formula  case  theory  density of states within about 0.2 eV of the Fermi level [states/eV per atom]
MgAgBi  (110) film, t ≈ 12 Å, outermost Ag atoms replaced with Au  BEEF-vdW  0.266
Hf3RhCo2Al3  (10-10) film, slab thickness of about 12 Å, indexed in the ordered cell, Hf atoms nearest the surface replaced with Ti  OFR2  0.771